Simulation summary

r2SCAN+rVV10, against HSE06's band edges predicts that an interstitial hydrogen atom (H_i) in AgAu2TaTe4 (space group Pma2) has a defect's deepest level, from the nearer band edge of 0.29 eV, a defect's donor level, below the conduction-band bottom of 1.44 eV, a defect's acceptor level, above the valence-band top of 0.29 eV and a formation energy of interstitial H⁺ at the valence-band top of 1.41 eV.
r2SCAN+rVV10, against HSE06's band edges predicts that an interstitial hydrogen atom (H_i) in Na3Li3Sb2 (space group P-3m1) has a defect's deepest level, from the nearer band edge of 0.30 eV, a defect's donor level, below the conduction-band bottom of 1.10 eV, a defect's acceptor level, above the valence-band top of 0.30 eV and a formation energy of interstitial H⁺ at the valence-band top of 1.01 eV.
r2SCAN, against HSE06's band edges gives a sodium substitutional on calcium (NaCa) in BaCa2O3 (space group P-3m1) a defect's deepest level, from the nearer band edge of 0.82 eV and a defect's acceptor level, above the valence-band top of 0.82 eV.
r2SCAN+rVV10, against HSE06's band edges gives a germanium substitutional on arsenic (GeAs) in AsTeS2 (space group P1) a defect's deepest level, from the nearer band edge of 0.61 eV, a defect's donor level, below the conduction-band bottom of 0.98 eV and a dopant acceptor level above the valence-band top of 0.61 eV.
r2SCAN, against HSE06's band edges gives Si on P's site in beta-ZnP2 (space group P21/c) a defect's deepest level, from the nearer band edge of 0.52 eV, a defect's acceptor level, above the valence-band top of 0.93 eV, a defect's classical barrier to capture of 1.19 eV and a peak energy of the acceptor's emission of 0.79 eV.
r2SCAN, against HSE06's band edges gives a cesium substitutional on barium (CsBa) in CaC2-type barium dioxide a defect's deepest level, from the nearer band edge of 1.31 eV and a dopant acceptor level above the valence-band top of 1.31 eV.
r2SCAN, against HSE06's band edges gives a nitrogen substitutional on oxygen (NO) in Cu2GeO3 (space group Cc) a defect's deepest level, from the nearer band edge of 0.24 eV and a dopant acceptor level above the valence-band top of 1.31 eV.
r2SCAN+rVV10, against HSE06's band edges gives an interstitial hydrogen atom (H_i) in CuHgZnAlTe4 (space group Pc) a defect's deepest level, from the nearer band edge of 0.66 eV, a defect's donor level, below the conduction-band bottom of 0.89 eV, a defect's acceptor level, above the valence-band top of 0.66 eV and a formation energy of interstitial H⁺ at the valence-band top of 1.18 eV.
r2SCAN, against HSE06's band edges predicts that a magnesium substitutional on gallium (MgGa) in Zn3Ga4Ge3N10 (space group P21) has a defect's deepest level, from the nearer band edge of 0.42 eV and a dopant acceptor level above the valence-band top of 0.42 eV.
r2SCAN, against HSE06's band edges predicts that Cd on In's site in Ag2InAlO4 (space group P-3m1) has a defect's deepest level, from the nearer band edge of 0.19 eV and a dopant acceptor level above the valence-band top of 0.19 eV.